Computed values

TiFeGe [#62]; r²SCAN; density: 6.83 g/cm³; energy above competing phases: -46 meV/atom; cohesive energy: 4.92 eV/atom; states at Fermi level: 0.25 per eV per atom
VGa₂Al [#139]; r²SCAN+rVV10; density: 6.39 g/cm³; cohesive energy: 3.93 eV/atom; states at Fermi level: 0.165 per eV per atom
CsC₇Bi₃ [#7]; r²SCAN; density: 5.73 g/cm³; energy above competing phases: 35 meV/atom; cohesive energy: 5.60 eV/atom; states at Fermi level: 0.20 per eV per atom
BaInAlO₄ [#173]; r²SCAN; density: 4.89 g/cm³; energy above competing phases: 79 meV/atom; cohesive energy: 5.43 eV/atom
BaLaCuO2(BO3) [P4bm]; r²SCAN; density: 6.12 g/cm³; energy above competing phases: -16 meV/atom; cohesive energy: 6.09 eV/atom
Mg₂GaSbO₆ [#146]; r²SCAN+rVV10; density: 5.34 g/cm³; energy above competing phases: -2 meV/atom; cohesive energy: 5.04 eV/atom
RhPtGe₂ [#31]; revTPSS; density: 11.93 g/cm³; states at Fermi level: 0.18 per eV per atom
Ni₂Co₃Te₈ [#164]; r²SCAN; density: 7.90 g/cm³; energy above competing phases: 28 meV/atom; cohesive energy: 3.37 eV/atom; states at Fermi level: 0.40 per eV per atom
Cd₅Sn₃Ge₂N₁₀ [#82]; r²SCAN; density: 6.87 g/cm³; energy above competing phases: 89 meV/atom; cohesive energy: 3.50 eV/atom
Nb₂WRe₅N₁₂ [#8]; r²SCAN; density: 11.08 g/cm³; energy above competing phases: 39 meV/atom; cohesive energy: 6.16 eV/atom; states at Fermi level: 0.32 per eV per atom
ZrTa₂C₃ [#164]; r²SCAN; density: 11.59 g/cm³; energy above competing phases: -1 meV/atom; cohesive energy: 8.24 eV/atom; states at Fermi level: 0.26 per eV per atom
PdBi3 [P2/c]; r²SCAN; density: 10.99 g/cm³; energy above competing phases: 44 meV/atom; cohesive energy: 2.85 eV/atom; states at Fermi level: 0.42 per eV per atom
Ca₂MgMoO₆ [#14]; GGA-PBEsol; density: 4.32 g/cm³; energy above competing phases: -4 meV/atom
MgCdTa4O12 [Cmmm]; HSE; density: 8.15 g/cm³; energy above competing phases: 22 meV/atom
LiGe6(BF4)N6F6 [P21]; vdW-DF-cx; density: 3.61 g/cm³; energy above competing phases: 28 meV/atom
RbCuTe [#129]; r²SCAN+rVV10; density: 5.34 g/cm³; energy above competing phases: 96 meV/atom; cohesive energy: 3.07 eV/atom
NaPd₇CdTlB₂ [#51]; r²SCAN; density: 9.99 g/cm³; energy above competing phases: 67 meV/atom; cohesive energy: 4.06 eV/atom; states at Fermi level: 0.35 per eV per atom
CrB [Cmcm]; r²SCAN; density: 6.31 g/cm³; energy above competing phases: 7 meV/atom; cohesive energy: 5.26 eV/atom; states at Fermi level: 0.53 per eV per atom [experiment: density 6.1 g/cm³ (orthorhombic, 298 K)]
Cu3Sn [Cmcm]; r²SCAN; density: 9.15 g/cm³; energy above competing phases: 30 meV/atom; cohesive energy: 3.71 eV/atom; states at Fermi level: 0.23 per eV per atom [experiment: Cu3Sn (orthorhombic Cu3Ti type, Pmmn): density 8.9 g/cm³]
Zr₃NiSi₃ [#62], no spin; r²SCAN; density: 5.30 g/cm³; cohesive energy: 5.78 eV/atom; states at Fermi level: 0.368 per eV per atom
Sr₃PdO₄ [#47]; r²SCAN; density: 5.73 g/cm³; energy above competing phases: 14 meV/atom; cohesive energy: 5.05 eV/atom
NiBeP [#216]; r²SCAN; density: 4.77 g/cm³; cohesive energy: 4.28 eV/atom; states at Fermi level: 0.428 per eV per atom
IrSi₂ [#225]; GGA-PBEsol; density: 9.03 g/cm³; energy above competing phases: 54 meV/atom; states at Fermi level: 0.35 per eV per atom
Mg₈Rh₄BeB₂₃ [#6]; r²SCAN; density: 4.23 g/cm³; energy above competing phases: 36 meV/atom; cohesive energy: 5.31 eV/atom; states at Fermi level: 0.10 per eV per atom
TaNbS₄ [#6]; r²SCAN+rVV10; density: 5.65 g/cm³; energy above competing phases: -4 meV/atom
Hf₂N₃H₂ [#166]; rev-vdW-DF2; density: 9.33 g/cm³; energy above competing phases: 62 meV/atom; states at Fermi level: 0.14 per eV per atom
Na₂LiBiO₄ [#2]; r²SCAN+rVV10; density: 5.58 g/cm³; cohesive energy: 3.83 eV/atom
CaBi₂O₄ [#139]; r²SCAN+rVV10; density: 7.48 g/cm³; energy above competing phases: 50 meV/atom; cohesive energy: 4.54 eV/atom
sulvanite copper niobium sulfide [#215]; r²SCAN+rVV10; density: 4.25 g/cm³; energy above competing phases: -28 meV/atom; cohesive energy: 4.62 eV/atom
RaCdSiTe₄ [#40]; r²SCAN+rVV10; density: 5.59 g/cm³; energy above competing phases: -6 meV/atom; cohesive energy: 3.34 eV/atom
SrMgSbI [#156]; r²SCAN; density: 4.06 g/cm³; energy above competing phases: 83 meV/atom; cohesive energy: 3.07 eV/atom
CsSc₂Ge₂ [#139]; r²SCAN+rVV10; density: 3.80 g/cm³; cohesive energy: 3.82 eV/atom; states at Fermi level: 0.89 per eV per atom